PtRh3Al [Imm2] | optPBE-vdW | ΔHf: -0.38 eV per atom
orthorhombic Pt4Co2PdNi [#38] | r²SCAN | ΔHf: -0.06 eV per atom
tetragonal K2Tl3 [#139] | AM05 (remark: doubtful: it includes the strain energy of another functional's geometry) | ΔHf: -0.05 eV per atom
MnFe8Pt3 [Pmmm] | r²SCAN (remark: not the ground state; doubtful: it relaxed to a cell whose proportions differ from the given one's by over 8%) | ΔHf: -0.20 eV per atom
tetragonal Mn3Pd4In [#139] | BEEF-vdW (remark: not the ground state; doubtful: it relaxed to a cell whose proportions differ from the given one's by over 8%) | ΔHf: -0.32 eV per atom
tetragonal LaCoNb2O7Cl [#123] | r²SCAN | ΔHf: -2.76 eV per atom
CaTiH6 [R-3] | RPA@r2SCAN (remark: doubtful: it includes the strain energy of another functional's geometry) | ΔHf: 0.07 eV per atom
tetragonal CsRbOsO4 [#82], I-4 order with 78% unlike pairs | LDA (remark: doubtful: it includes the strain energy of another functional's geometry) | ΔHf: -1.64 eV per atom